Simulation summary

Calculations on neutral V(Al) (site 1 of 2) in Al3B2As5 (space group I-4m2) (50-atom supercell) with AM05 (remark: doubtful) yield a net spin magnetisation per cell of 0.001 μ_B and a max. atomic spin moment m_s of 0.000 μ_B.

Calculations on Sb(Se) in ordered Ba0.5Sr0.5SeO3 (space group R-3) (site fraction 1/8) with r2SCAN+D3(BJ)-ATM yield a net spin magnetisation per cell of 1 μ_B.

Calculations on P(Ni) in trirutile-type NiTa2O6 (site fraction 1/4) with PBEsol yield a net spin magnetisation per cell of 5 μ_B and a max. atomic spin moment m_s of 1.403 μ_B.

With HSE06, we obtain for a neutral Ti interstitial in ScTi2VO6 (space group R3) (40-atom cell) (remark: doubtful) a net spin magnetisation per cell of 4 μ_B and a max. atomic spin moment m_s of 2.445 μ_B.